We ran r²SCAN+rVV10 on InAlP2S8 (space group P222) and found that its electrons per atom (filled shells, In 5s) is 0.9, its band centre from the valence band top (filled shells, In 5s) is -6.11 eV, its electrons per atom (filled shells, In 5p) is 1.5, its electrons per atom (filled shells, Al 3p) is 1.6, its electrons per atom (filled shells, P 3p) is 2.8 and its electrons per atom (filled shells, S 3p) is 4.5.

We ran r²SCAN+rVV10 on AuBa2IrN (space group P4/mmm) and found that its electrons per atom (filled shells, N 2p) is 4.2 and its band centre from the Fermi level (filled shells, N 2p) is -4.78 eV.

We ran r2SCAN on CoGe2LaNi (space group I-4m2) and found that its electrons per atom (filled shells, La 5d) is 2.3, its band centre from the Fermi level (filled shells, La 5d) is -2.66 eV, its electrons per atom (filled shells, La 4f) is 0.2, its band centre from the Fermi level (filled shells, La 4f) is -1.91 eV, its electrons per atom (filled shells, Co 3d) is 7.8 and its band centre from the Fermi level (filled shells, Co 3d) is -2.13 eV.

When GaGeSr (space group P3m1) is calculated with r2SCAN, the electrons per atom (filled shells, Ge 4p) is 3.3 and the band centre from the Fermi level (filled shells, Ge 4p) is -3.01 eV.

We ran r2SCAN on CoCuGe4La2 (space group Amm2) and found that its electrons per atom (filled shells, La 5d) is 2.2, its band centre from the Fermi level (filled shells, La 5d) is -2.66 eV, its electrons per atom (filled shells, La 4f) is 0.2, its band centre from the Fermi level (filled shells, La 4f) is -1.76 eV, its electrons per atom (filled shells, Co 3d) is 7.9 and its band centre from the Fermi level (filled shells, Co 3d) is -1.71 eV.

When ordered CaMg0.5Zn1.5Ge2 (space group P-4m2) is calculated with r2SCAN, the electrons per atom (filled shells, Zn 3d) is 10, the band centre from the Fermi level (filled shells, Zn 3d) is -7.88 eV, the electrons per atom (filled shells, Ge 4s) is 1.7, the band centre from the Fermi level (filled shells, Ge 4s) is -8.65 eV, the electrons per atom (filled shells, Ge 4p) is 3.9 and the band centre from the Fermi level (filled shells, Ge 4p) is -2.92 eV.

We ran r2SCAN on Cu3Pt13 (space group Amm2) and found that its electrons per atom (filled shells, Pt 5d) is 9.0, its band centre from the Fermi level (filled shells, Pt 5d) is -3.38 eV, its electrons per atom (filled shells, Cu 3d) is 9.7 and its band centre from the Fermi level (filled shells, Cu 3d) is -2.21 eV.

When La2YbPdPt2Sn3 (space group Amm2) is calculated with r2SCAN, the electrons per atom (filled shells, La 5d) is 2.2, the band centre from the Fermi level (filled shells, La 5d) is -2.68 eV, the electrons per atom (filled shells, La 4f) is 0.2, the band centre from the Fermi level (filled shells, La 4f) is -2.06 eV, the electrons per atom (filled shells, Yb 5d) is 1.9 and the band centre from the Fermi level (filled shells, Yb 5d) is -3.44 eV.

We ran r2SCAN on AlTe2Ti5 (space group I4/mcm) and found that its electrons per atom (filled shells, Ti 3d) is 3.1, its band centre from the Fermi level (filled shells, Ti 3d) is -1.49 eV, its electrons per atom (filled shells, Al 3p) is 2.6, its band centre from the Fermi level (filled shells, Al 3p) is -2.71 eV, its electrons per atom (filled shells, Te 5s) is 1.6 and its band centre from the Fermi level (filled shells, Te 5s) is -13.26 eV.

We ran r²SCAN+rVV10 on SrAl (space group P63/mmc) and found that its electrons per atom (filled shells, Al 3p) is 2.8 and its band centre from the Fermi level (filled shells, Al 3p) is -1.94 eV.

We ran r2SCAN on Hf5Zn6Zr (space group Immm) and found that its electrons per atom (filled shells, Hf 5d) is 3.6, its band centre from the Fermi level (filled shells, Hf 5d) is -1.97 eV, its electrons per atom (filled shells, Zr 4d) is 3.5, its band centre from the Fermi level (filled shells, Zr 4d) is -1.79 eV, its electrons per atom (filled shells, Zn 3d) is 9.9 and its band centre from the Fermi level (filled shells, Zn 3d) is -7.42 eV.

When Ag2Br7Cs2Rb (space group I4/mmm) is calculated with r²SCAN+rVV10, the electrons per atom (filled shells, Br 4p) is 5.6 and the band centre from the Fermi level (filled shells, Br 4p) is -1.91 eV.

When Ga2LaScZn2 (space group P-3m1) is calculated with r2SCAN, the electrons per atom (filled shells, Zn 3d) is 9.9, the band centre from the Fermi level (filled shells, Zn 3d) is -7.49 eV, the electrons per atom (filled shells, Ga 4s) is 1.3, the band centre from the Fermi level (filled shells, Ga 4s) is -6.55 eV, the electrons per atom (filled shells, Ga 4p) is 2.9 and the band centre from the Fermi level (filled shells, Ga 4p) is -2.20 eV.

We ran r2SCAN on Al3Ca3IrSi2 (space group P-62m) and found that its electrons per atom (filled shells, Ir 5d) is 8.4, its band centre from the Fermi level (filled shells, Ir 5d) is -2.28 eV, its electrons per atom (filled shells, Al 3p) is 2.4, its band centre from the Fermi level (filled shells, Al 3p) is -3.12 eV, its electrons per atom (filled shells, Si 3p) is 3.6 and its band centre from the Fermi level (filled shells, Si 3p) is -1.95 eV.

When Nb6NiRu5 (space group C2/m) is calculated with r2SCAN, the electrons per atom (filled shells, Nb 4d) is 4.1, the band centre from the Fermi level (filled shells, Nb 4d) is -2.81 eV, the electrons per atom (filled shells, Ni 3d) is 8.8, the band centre from the Fermi level (filled shells, Ni 3d) is -2.16 eV, the electrons per atom (filled shells, Ru 4d) is 7.3 and the band centre from the Fermi level (filled shells, Ru 4d) is -2.93 eV.

We ran r2SCAN on Mg3IrAg2 (space group Cmmm) and found that its electrons per atom (filled shells, Ir 5d) is 8.7, its band centre from the Fermi level (filled shells, Ir 5d) is -2.27 eV, its electrons per atom (filled shells, Ag 4d) is 9.9 and its band centre from the Fermi level (filled shells, Ag 4d) is -5.45 eV.

We ran r²SCAN+rVV10 on C8H18N4O5 (space group C2) and found that its electrons per atom (filled shells, N 2p) is 3.6 and its band centre from the valence band top (filled shells, N 2p) is -6.16 eV.

When rhodium silicide (space group P21/c) is calculated with r2SCAN, the electrons per atom (filled shells, Rh 4d) is 8.4, the band centre from the Fermi level (filled shells, Rh 4d) is -3.77 eV, the electrons per atom (filled shells, Si 3p) is 2.6 and the band centre from the Fermi level (filled shells, Si 3p) is -5.12 eV.

We ran r²SCAN+U on FeMgO4Sc (space group Imma) and found that its electrons per atom (filled shells, Fe 3d) is 5.7, its band centre from the valence band top (filled shells, Fe 3d) is -5.10 eV, its electrons per atom (filled shells, Sc 3d) is 1.2, its band centre from the valence band top (filled shells, Sc 3d) is -2.53 eV, its electrons per atom (filled shells, O 2p) is 5.2 and its band centre from the valence band top (filled shells, O 2p) is -1.92 eV.

We ran r2SCAN on CuZnS2 (space group R3m) and found that its electrons per atom (filled shells, Cu 3d) is 9.5, its band centre from the Fermi level (filled shells, Cu 3d) is -2.40 eV, its electrons per atom (filled shells, Zn 3d) is 10, its band centre from the Fermi level (filled shells, Zn 3d) is -6.44 eV, its electrons per atom (filled shells, S 3p) is 5.0 and its band centre from the Fermi level (filled shells, S 3p) is -3.08 eV.

When Rb2AgNbSe4 (space group Fddd) is calculated with r²SCAN+rVV10, the electrons per atom (filled shells, Rb 4p) is 6.0, the band centre from the valence band top (filled shells, Rb 4p) is -10.57 eV, the electrons per atom (filled shells, Ag 4d) is 9.7, the band centre from the valence band top (filled shells, Ag 4d) is -3.64 eV, the electrons per atom (filled shells, Nb 4d) is 4.0 and the electrons per atom (filled shells, Se 4p) is 4.7.

We ran r2SCAN on YPdPtIn (space group P-6m2) and found that its electrons per atom (filled shells, In 5s) is 1.2, its band centre from the Fermi level (filled shells, In 5s) is -6.14 eV, its electrons per atom (filled shells, In 5p) is 2.1 and its band centre from the Fermi level (filled shells, In 5p) is -3.14 eV.

We ran r²SCAN+U on Cs3O8P2Pu (space group C2/m) and found that its electrons per atom (filled shells, Cs 5p) is 5.9, its band centre from the valence band top (filled shells, Cs 5p) is -8.74 eV, its electrons per atom (filled shells, Pu 6d) is 1.3, its band centre from the valence band top (filled shells, Pu 6d) is -5.74 eV, its electrons per atom (filled shells, Pu 5f) is 5.2 and its band centre from the valence band top (filled shells, Pu 5f) is -0.49 eV.

When Ti3AlC2 (space group P63/mmc) is calculated with r2SCAN, the electrons per atom (filled shells, Ti 3d) is 2.8, the band centre from the Fermi level (filled shells, Ti 3d) is -2.55 eV, the electrons per atom (filled shells, Al 3p) is 2.4, the band centre from the Fermi level (filled shells, Al 3p) is -2.46 eV, the electrons per atom (filled shells, C 2p) is 3.4 and the band centre from the Fermi level (filled shells, C 2p) is -3.28 eV.

We ran r2SCAN on NaLi3Pa2Se6 (space group C2/m) and found that its electrons per atom (filled shells, Pa 6d) is 2.4, its electrons per atom (filled shells, Pa 5f) is 1.8, its band centre from the valence band top (filled shells, Pa 5f) is -1.02 eV, its electrons per atom (filled shells, Se 4p) is 4.7 and its band centre from the valence band top (filled shells, Se 4p) is -2.97 eV.

When HfS5Sm2 (space group Pnma) is calculated with r2SCAN, the electrons per atom (filled shells, Sm 5d) is 1.8, the electrons per atom (filled shells, Hf 5d) is 2.6, the electrons per atom (filled shells, S 3p) is 4.7 and the band centre from the valence band top (filled shells, S 3p) is -2.55 eV.

We ran r²SCAN+U on BaYb2NiO5 (space group Immm) and found that its electrons per atom (filled shells, Ni 3d) is 8.2, its band centre from the valence band top (filled shells, Ni 3d) is -3.00 eV, its electrons per atom (filled shells, O 2p) is 5.1 and its band centre from the valence band top (filled shells, O 2p) is -2.64 eV.

We ran r²SCAN+rVV10 on Na2PuSe6U2 (space group C2/m) and found that its electrons per atom (filled shells, U 6d) is 2.2, its electrons per atom (filled shells, U 5f) is 3.0, its band centre from the valence band top (filled shells, U 5f) is -0.72 eV, its electrons per atom (filled shells, Pu 6d) is 2.0, its electrons per atom (filled shells, Pu 5f) is 5.3 and its band centre from the valence band top (filled shells, Pu 5f) is -1.19 eV.

We ran r2SCAN on As2PbZn2 (space group P-3m1) and found that its electrons per atom (filled shells, Zn 3d) is 10, its band centre from the Fermi level (filled shells, Zn 3d) is -7.82 eV, its electrons per atom (filled shells, Pb 6s) is 1.9, its band centre from the Fermi level (filled shells, Pb 6s) is -8.31 eV, its electrons per atom (filled shells, Pb 6p) is 1.7 and its electrons per atom (filled shells, As 4s) is 1.8.

We ran r2SCAN on PtGaSn (space group F-43m) and found that its electrons per atom (filled shells, Sn 5s) is 1.3, its band centre from the Fermi level (filled shells, Sn 5s) is -7.75 eV, its electrons per atom (filled shells, Sn 5p) is 2.4 and its band centre from the Fermi level (filled shells, Sn 5p) is -3.94 eV.

We ran r2SCAN on PtSb3Ti5 (space group P63/mcm) and found that its electrons per atom (filled shells, Ti 3d) is 3.1, its band centre from the Fermi level (filled shells, Ti 3d) is -1.73 eV, its electrons per atom (filled shells, Pt 5d) is 8.9, its band centre from the Fermi level (filled shells, Pt 5d) is -3.96 eV, its electrons per atom (filled shells, Sb 5s) is 1.5 and its band centre from the Fermi level (filled shells, Sb 5s) is -10.40 eV.

We ran r²SCAN+rVV10 on C32H28Cl4CuN6O2 (space group P-1) and found that its electrons per atom (filled shells, C 2p) is 2.8, its band centre from the valence band top (filled shells, C 2p) is -5.17 eV, its electrons per atom (filled shells, O 2p) is 4.3, its band centre from the valence band top (filled shells, O 2p) is -5.07 eV, its electrons per atom (filled shells, Cl 3p) is 5.4 and its band centre from the valence band top (filled shells, Cl 3p) is -2.45 eV.